Computed values

According to r2SCAN, SrVTeO6 [P-31c] (at 300 K) has an a-axis lattice thermal conductivity of a single 100 nm grain of 3.2 W/m-K, a b-axis κ_ph within one 100 nm crystallite of 3.2 W/m-K and a c-axis lattice thermal conductivity of a single 100 nm grain of 1.8 W/m-K.

According to r2SCAN+SOC, hole-type charge carriers in CaO6PtSr3 [R-3c, rhombohedral] (remark: The holes are so heavy that they may hop rather than move in bands, which the calculation assumes) has a peak thermoelectric power factor per relaxation time at 300 K of 5.6 ×10¹⁰ W/(m K² s), a peak thermoelectric power factor per relaxation time at 600 K of 4.6 ×10¹⁰ W/(m K² s) and a peak thermoelectric power factor per relaxation time at 900 K of 3.9 ×10¹⁰ W/(m K² s).

At the r2SCAN+SOC level, holes in Cs2PdSb2 [Cmcm] (remark: The undoped crystal's own electrons and holes change the coefficient by 10 μV/K or more up to 10¹⁹ per cm³ at 900 K, and the second set's often at heavier doping and lower temperature too. Those values, of which some even have their sign reversed, hang on the gap, and on giving electrons and holes the same relaxation time. HSE06 gives these bands a gap of 1.23 eV) shows a peak thermoelectric power factor per relaxation time at 300 K of 13 ×10¹⁰ W/(m K² s), a peak thermoelectric power factor per relaxation time at 600 K of 20 ×10¹⁰ W/(m K² s) and a peak thermoelectric power factor per relaxation time at 900 K of 25 ×10¹⁰ W/(m K² s).

At the HSE06+SOC level, Ba3P4Si2 [C2/c, monoclinic] shows an intrinsic σ/τ at 600 K of 4.2e-05 ×10¹⁸ per Ω m s and an intrinsic σ/τ at 900 K of 0.0043 ×10¹⁸ per Ω m s.

At the r2SCAN+U level, CrGa2O8Sb [Cmmm, orthorhombic] (at a temperature of 600 K) shows a force from third-order IFCs as % of that from second-order IFCs at classical thermal displacements of 19, a four-phonon scattering as a percentage of all scattering of heat-carrying phonons of 10 and an off-diagonal contribution to lattice thermal conductivity in percent of 14.

According to r2SCAN+rVV10 and r2SCAN, AgTbTe2 [P-421m, tetragonal] has a wavenumber of the most intense Raman band of 130 cm^-1, a percent area of the most intense Raman band of 47, a Raman efficiency of the strongest peak of 3100 ×10⁻⁹ per cm per sr, a total Raman scattering efficiency of 6500 ×10⁻⁹ per cm per sr and an average electronic dielectric constant of 9.96.

At the r2SCAN+U level, Ca2NbO6Ti [P21/m, monoclinic] shows a vibrational free energy at 50 K of 63 meV atom⁻¹, a vibrational free energy at 100 K of 62 meV atom⁻¹, a vibrational free energy at 200 K of 54 meV atom⁻¹, a vibrational free energy at 298 K of 38 meV atom⁻¹, a vibrational free energy at 600 K of -48 meV atom⁻¹ and a vibrational free energy at 1000 K of -217 meV atom⁻¹.

At the HSE06+SOC level, As2BaSr [P-62m, hexagonal] shows a thermoelectric power of the undoped crystal at 600 K of -392 μV K⁻¹ and a thermoelectric power of the undoped crystal at 900 K of -351 μV K⁻¹.